{"compound": "indium gallium oxide (amorphous, 1 In per 5 Ga)", "system": "O atom (bonded to 2 Ga; 1.78 Å from the defect) at interstitial H (charge +1; as a hydroxyl; nearest metals Ga at 2.5 Å, Ga at 2.6 Å, In at 2.8 Å, Ga at 2.8 Å and In at 2.9 Å)", "method": "HSE06 on r2SCAN geometries", "remark": "such values missed their lab check; a learned potential made the glass", "nuclear quadrupole coupling constant C_Q of ¹⁷O [MHz]": -4.81}
{"compound": "amorphous In2O3", "system": "O atom (bonded to 4 In; 2.49 Å from the defect) at two interstitial H from a split H2 (charge 0; as one H on metal and a hydroxyl; the metals nearest to either H are In at 1.9 Å, In at 2.1 Å, In at 2.6 Å, In at 2.6 Å and In at 3.1 Å)", "method": "LAK on r2SCAN geometries", "remark": "such values missed their lab check; a learned potential made the glass; includes a lasting rearrangement of the glass", "nuclear quadrupole coupling constant C_Q of ¹⁷O [MHz]": -0.90}
{"compound": "a-In–Ga–Zn–O with cation ratio In:Ga:Zn = 1:3:2", "system": "O atom (bonded to 2 Ga and 1 Zn; 3.58 Å from the defect) at an O vacancy (charge 0; the missing O was bonded to 2 In and 1 Ga; nearest metals In at 1.3 Å, In at 1.8 Å, Ga at 2.9 Å, Zn at 3.3 Å and Zn at 3.5 Å)", "method": "r2SCAN meta-GGA", "remark": "such values missed their lab check; a learned potential made the glass", "nuclear quadrupole coupling constant C_Q of ¹⁷O [MHz]": 5.33, "quadrupolar asymmetry parameter η_Q": 0.72}
{"compound": "a-In–Ga–Zn–O with cation ratio In:Ga:Zn = 3:2:1", "system": "O atom (bonded to 2 In and 1 Ga; 2.97 Å from the defect) at an O vacancy (charge 0; the missing O was bonded to 4 In; nearest metals In at 1.7 Å, In at 2.1 Å, In at 2.1 Å, In at 2.3 Å and Ga at 3.3 Å)", "method": "r2SCAN meta-GGA", "remark": "such values missed their lab check; a learned potential made the glass", "nuclear quadrupole coupling constant C_Q of ¹⁷O [MHz]": 5.23, "quadrupolar asymmetry parameter η_Q": 0.29}
{"compound": "amorphous In-Ga oxide (In:Ga = 1:2)", "system": "O atom (bonded to 1 In and 2 Ga; 2.97 Å from the defect) at an O vacancy holding two H (charge 0; as two H on metals; the missing O was bonded to 2 In and 1 Ga; nearest metals Ga at 1.9 Å, Ga at 2.7 Å, In at 2.9 Å, Ga at 3.2 Å and In at 3.3 Å)", "method": "HSE06 on r2SCAN geometries", "remark": "such values missed their lab check; a learned potential made the glass", "nuclear quadrupole coupling constant C_Q of ¹⁷O [MHz]": 4.30}
{"compound": "a-In–Ga–Zn–O with cation ratio In:Ga:Zn = 2:3:1", "system": "O atom (bonded to 1 In and 2 Ga; 3.79 Å from the defect) at interstitial H (charge -1; as H on metal; nearest metals Ga at 1.5 Å, Ga at 2.5 Å, Ga at 2.7 Å, In at 2.9 Å and In at 3.2 Å)", "method": "r2SCAN meta-GGA", "remark": "such values missed their lab check; a learned potential made the glass; usually not the lowest form at this charge", "nuclear quadrupole coupling constant C_Q of ¹⁷O [MHz]": 6.31, "quadrupolar asymmetry parameter η_Q": 0.45}
{"compound": "a-In–Ga–Zn–O with cation ratio In:Ga:Zn = 2:1:2", "system": "O atom (bonded to 2 In and 1 Zn; 3.36 Å from the defect) at interstitial H (charge +1; as a hydroxyl; nearest metals In at 2.6 Å, In at 2.7 Å, Ga at 2.7 Å, In at 2.8 Å and In at 3.0 Å)", "method": "r2SCAN meta-GGA", "remark": "such values missed their lab check; a learned potential made the glass", "nuclear quadrupole coupling constant C_Q of ¹⁷O [MHz]": 5.01, "quadrupolar asymmetry parameter η_Q": 0.11}
{"compound": "a-In–Ga–Zn–O with cation ratio In:Ga:Zn = 1:1:2", "system": "O atom (bonded to 2 In, 1 Ga and 1 Zn; 3.20 Å from the defect) at an O vacancy with one H 4.3 Å away (charge -1; as H on metal; the missing O was bonded to 2 In and 2 Zn; the metals nearest to the vacant site are In at 1.7 Å, Zn at 1.9 Å, Zn at 2.0 Å, Zn at 2.6 Å and Zn at 3.3 Å)", "method": "LAK on r2SCAN geometries", "remark": "such values missed their lab check; a learned potential made the glass; it may ionize in a larger cell; metals trap two of the electrons, and in HSE06 such forms are almost never as stable as charge +1; includes a lasting rearrangement of the glass", "nuclear quadrupole coupling constant C_Q of ¹⁷O [MHz]": 2.09}
{"compound": "amorphous In-Ga-Zn oxide (In:Ga:Zn = 1:2:1)", "system": "O atom (of a hydroxyl; neighbours In at 2.20 Å (which has 5 O), In at 2.20 Å (6 O), Ga at 2.29 Å (5 O); H at 0.994 Å; 0.99 Å from the defect) at interstitial H (charge -1; as a hydroxyl; nearest metals In at 2.6 Å, In at 2.6 Å, Ga at 2.7 Å, Ga at 2.8 Å and Ga at 3.0 Å)", "method": "LAK on r2SCAN geometries", "remark": "such values missed their lab check; a learned potential made the glass; metals trap two of the electrons, and in HSE06 such forms are almost never as stable as charge +1; includes a lasting rearrangement of the glass; the sign means little, as η is near 1", "nuclear quadrupole coupling constant C_Q of ¹⁷O [MHz]": -4.65, "quadrupolar asymmetry parameter η_Q": 0.73}
{"compound": "amorphous In-Zn oxide (In:Zn = 1:2)", "system": "O atom (bonded to 2 In and 2 Zn; 3.16 Å from the defect) at an O vacancy holding two H (charge 0; as two H on metals; the missing O was bonded to 2 In and 2 Zn; nearest metals In at 2.1 Å, Zn at 2.2 Å, Zn at 2.4 Å, In at 2.8 Å and Zn at 3.0 Å)", "method": "r2SCAN meta-GGA", "remark": "such values missed their lab check; a learned potential made the glass; includes a lasting rearrangement of the glass", "nuclear quadrupole coupling constant C_Q of ¹⁷O [MHz]": 3.20, "quadrupolar asymmetry parameter η_Q": 0.48}
{"compound": "a-In–Ga–Zn–O with cation ratio In:Ga:Zn = 5:1:3", "system": "O atom (neighbours Ga at 1.84 Å (which has 4 O), Zn at 1.94 Å (4 O), Zn at 2.20 Å (5 O), Zn at 2.40 Å (5 O); 3.26 Å from the defect) at an O vacancy (charge +2; the missing O was bonded to 2 In and 2 Zn; nearest metals Zn at 2.4 Å, In at 2.6 Å, Zn at 2.6 Å, In at 2.7 Å and In at 3.3 Å)", "method": "LAK on r2SCAN geometries", "remark": "such values missed their lab check; a learned potential made the glass; includes a lasting rearrangement of the glass", "nuclear quadrupole coupling constant C_Q of ¹⁷O [MHz]": 2.89, "quadrupolar asymmetry parameter η_Q": 0.66}
{"compound": "a-InGaZnO4 obtained at a quenching rate of 3 K ps⁻¹", "system": "O atom (bonded to 1 Ga and 2 Zn; to 1 Ga and 3 Zn without the defect; 2.53 Å from the defect) at an O vacancy (charge +2; the missing O was bonded to 1 Ga and 2 Zn; nearest metals Zn at 2.2 Å, Ga at 2.7 Å, Zn at 2.8 Å, Zn at 3.0 Å and Ga at 3.5 Å)", "method": "HSE06 on r2SCAN geometries", "remark": "such values missed their lab check; a learned potential made the glass; includes a lasting rearrangement of the glass", "nuclear quadrupole coupling constant C_Q of ¹⁷O [MHz]": 5.62}
{"compound": "amorphous In-Ga-Zn oxide (In:Ga:Zn = 2:1:3)", "system": "O atom (bonded to 4 Zn; 2.43 Å from the defect) at an O vacancy holding two H (charge 0; as two H on metals; the missing O was bonded to 2 In and 2 Zn; nearest metals In at 2.2 Å, In at 2.2 Å, Zn at 2.4 Å, Zn at 3.1 Å and Zn at 3.1 Å)", "method": "LAK on r2SCAN geometries", "remark": "such values missed their lab check; a learned potential made the glass", "nuclear quadrupole coupling constant C_Q of ¹⁷O [MHz]": 2.71}
{"compound": "a-In–Ga–Zn–O with cation ratio In:Ga:Zn = 1:4:1", "system": "O atom (bonded to 3 Ga; 3.55 Å from the defect) at an O vacancy holding two H (charge 0; as two H on metals; the missing O was bonded to 3 Ga and 1 Zn; nearest metals Ga at 1.7 Å, Ga at 2.0 Å, Ga at 2.4 Å, Zn at 2.7 Å and Ga at 3.5 Å)", "method": "r2SCAN meta-GGA", "remark": "such values missed their lab check; a learned potential made the glass", "nuclear quadrupole coupling constant C_Q of ¹⁷O [MHz]": 5.69, "quadrupolar asymmetry parameter η_Q": 0.27}
{"compound": "indium zinc oxide (amorphous, 2 In per 1 Zn)", "system": "O atom (bonded to 3 In and 1 Zn at 1.94 to 2.33 Å), quenched, defect-free, sample ID 3", "method": "HSE06 on r2SCAN geometries", "remark": "such values missed their lab check; a learned potential made the glass; the sign means little, as η is near 1", "nuclear quadrupole coupling constant C_Q of ¹⁷O [MHz]": 2.29}
{"compound": "indium gallium oxide (amorphous, 2 In per 1 Ga)", "system": "O atom (neighbours In at 2.14 Å (which has 5 O), In at 2.20 Å (5 O), In at 2.25 Å (4 O), In at 2.40 Å (6 O); 2.35 Å from the defect) at an O vacancy holding one H (charge -1; as H on metal; the missing O was bonded to 2 In and 1 Ga; nearest metals Ga at 1.5 Å, In at 2.0 Å, In at 2.6 Å, In at 3.2 Å and Ga at 3.2 Å)", "method": "r2SCAN meta-GGA", "remark": "such values missed their lab check; a learned potential made the glass; it may ionize in a larger cell; metals trap two of the electrons, and in HSE06 such forms are almost never as stable as charge +1", "nuclear quadrupole coupling constant C_Q of ¹⁷O [MHz]": -2.40, "quadrupolar asymmetry parameter η_Q": 0.81}
{"compound": "a-In–Ga–Zn–O with cation ratio In:Ga:Zn = 3:1:2", "system": "O atom (bonded to 2 In and 2 Ga; 2.82 Å from the defect) at interstitial H (charge +1; as a hydroxyl; nearest metals In at 2.5 Å, Ga at 2.5 Å, In at 2.6 Å, In at 2.7 Å and Zn at 2.8 Å)", "method": "r2SCAN meta-GGA", "remark": "such values missed their lab check; a learned potential made the glass", "nuclear quadrupole coupling constant C_Q of ¹⁷O [MHz]": -1.76, "quadrupolar asymmetry parameter η_Q": 0.77}
{"compound": "amorphous Ga-Zn oxide (Ga:Zn = 5:1)", "system": "O atom (bonded to 3 Ga; 2.52 Å from the defect) at interstitial H (charge -1; as H on metal; nearest metals Ga at 1.7 Å, Ga at 1.8 Å, Ga at 2.8 Å, Ga at 3.0 Å and Ga at 3.6 Å)", "method": "LAK on r2SCAN geometries", "remark": "such values missed their lab check; a learned potential made the glass; usually not the lowest form at this charge; includes a lasting rearrangement of the glass", "nuclear quadrupole coupling constant C_Q of ¹⁷O [MHz]": 4.92}
{"compound": "amorphous Ga-Zn oxide (Ga:Zn = 1:1)", "system": "O atom (bonded to 2 Ga and 1 Zn; 2.95 Å from the defect) at an O vacancy holding two H (charge 0; as two H on metals; the missing O was bonded to 1 Ga and 2 Zn; nearest metals Ga at 1.8 Å, Zn at 2.0 Å, Zn at 2.1 Å, Zn at 2.8 Å and Zn at 3.7 Å)", "method": "HSE06 on r2SCAN geometries", "remark": "such values missed their lab check; a learned potential made the glass; the sign means little, as η is near 1", "nuclear quadrupole coupling constant C_Q of ¹⁷O [MHz]": 5.40}
{"compound": "gallium zinc oxide (amorphous, 1 Ga per 5 Zn)", "system": "O atom (bonded to 1 Ga and 2 Zn; 3.17 Å from the defect) at an O vacancy holding one H (charge -1; as H on metal; the missing O was bonded to 4 Zn; nearest metals Zn at 1.6 Å, Zn at 1.8 Å, Zn at 1.8 Å, Zn at 2.5 Å and Zn at 3.4 Å)", "method": "LAK on r2SCAN geometries", "remark": "such values missed their lab check; a learned potential made the glass; metals trap two of the electrons, and in HSE06 such forms are almost never as stable as charge +1", "nuclear quadrupole coupling constant C_Q of ¹⁷O [MHz]": 5.26}
{"compound": "a-In–Ga–Zn–O with cation ratio In:Ga:Zn = 3:1:1", "system": "O atom (bonded to 1 In and 1 Ga at 1.81 to 2.04 Å), quenched, defect-free, sample ID 8", "method": "r2SCAN meta-GGA", "remark": "such values missed their lab check; a learned potential made the glass", "nuclear quadrupole coupling constant C_Q of ¹⁷O [MHz]": 5.10, "quadrupolar asymmetry parameter η_Q": 0.32}
{"compound": "Ga2O3 with an amorphous structure", "system": "O atom (bonded to 3 Ga; 3.25 Å from the defect) at an O vacancy (charge +2; the missing O was bonded to 3 Ga; nearest metals Ga at 1.6 Å, Ga at 2.5 Å, Ga at 2.7 Å, Ga at 3.2 Å and Ga at 3.3 Å)", "method": "LAK on r2SCAN geometries", "remark": "such values missed their lab check; a learned potential made the glass", "nuclear quadrupole coupling constant C_Q of ¹⁷O [MHz]": 4.97}
{"compound": "amorphous In-Ga-Zn oxide (In:Ga:Zn = 1:3:6)", "system": "O atom (bonded to 3 Zn; to 1 Ga and 3 Zn without the defect; 2.45 Å from the defect) at interstitial H (charge -1; as a hydroxyl; nearest metals Zn at 2.2 Å, Zn at 2.4 Å, Ga at 2.4 Å, Zn at 2.7 Å and Zn at 2.8 Å)", "method": "HSE06 on r2SCAN geometries", "remark": "such values missed their lab check; a learned potential made the glass; metals trap two of the electrons, and in HSE06 such forms are almost never as stable as charge +1; includes a lasting rearrangement of the glass", "nuclear quadrupole coupling constant C_Q of ¹⁷O [MHz]": 4.76}
{"compound": "gallium zinc oxide (amorphous, 1 Ga per 2 Zn)", "system": "O atom (bonded to 1 Ga and 2 Zn at 1.87 to 2.06 Å), quenched, defect-free, sample ID 7", "method": "r2SCAN meta-GGA", "remark": "such values missed their lab check; a learned potential made the glass", "nuclear quadrupole coupling constant C_Q of ¹⁷O [MHz]": -3.09, "quadrupolar asymmetry parameter η_Q": 0.71}